Computed values

formula, case, method, remark, harmonic wavenumber [cm-1]
alpha-cristobalite SiO2 (101) surface carrying 4.9 × 10¹⁴ single silanols/cm², "band of the Si-O stretch of O bonded to Si and Zr (one mode per cell) at the reacting site after the step Zr-O-H* + Hf(NMe2)4 → Zr-O-Hf(NMe2)3* + HNMe2 (earlier: ZrCl4 binds at O-H and loses Cl as HCl, then H2O replaces the grafted group's Cl with OH, releasing HCl (three times)), 1.6 nm² per periodic cell", rev-vdW-DF2, such values missed their lab check in r2SCAN+rVV10; the product may have lower forms, 1002